{"compound": "ScInTe3", "space_group": "P2_1/m", "method": "PET-MAD-S 1.6+D3(BJ) (machine-learned potential)", "remark": "without LO-TO splitting", "maximum zone-center phonon frequency (no LO-TO splitting) [cm^-1]": 248}
{"compound": "AlCu", "space_group": "P6/mmm", "system": "uniaxial strain ε = -1.2% along [1-100]", "method": "DFT (PBEsol)", "remark": "doubtful: the k-mesh, or the interpolation on it, may be too coarse; without LO-TO splitting", "maximum zone-center phonon frequency (no LO-TO splitting) [cm^-1]": 362}
{"compound": "calcium selenate", "space_group": "Pmn2_1", "method": "DFT (PBEsol)", "remark": "without LO-TO splitting", "maximum zone-center phonon frequency (no LO-TO splitting) [cm^-1]": 887}
{"compound": "L12 TaCo3", "space_group": "Pm-3m", "system": "-0.75% (001) biaxial strain", "method": "DFT (PBEsol)", "remark": "without LO-TO splitting", "maximum zone-center phonon frequency (no LO-TO splitting) [cm^-1]": 272}
{"compound": "GeSc2Te4", "space_group": "R-3m", "system": "+1.5% (0001) biaxial strain, out-of-plane dimension fixed", "method": "r2SCAN+rVV10", "remark": "without LO-TO splitting", "maximum zone-center phonon frequency (no LO-TO splitting) [cm^-1]": 241}
{"compound": "ZrNi5As", "space_group": "P4/mmm", "method": "PET-OMat-S (machine-learned potential)", "remark": "without LO-TO splitting", "maximum zone-center phonon frequency (no LO-TO splitting) [cm^-1]": 278}
{"compound": "AuCu", "space_group": "I4_1/amd", "method": "PET-MAD-S 1.6 (machine-learned potential)", "remark": "without LO-TO splitting", "maximum zone-center phonon frequency (no LO-TO splitting) [cm^-1]": 164}
{"compound": "Au2HgSiTe4", "space_group": "I-42m", "method": "vdW-DF3-opt2", "remark": "without LO-TO splitting", "maximum zone-center phonon frequency (no LO-TO splitting) [cm^-1]": 316}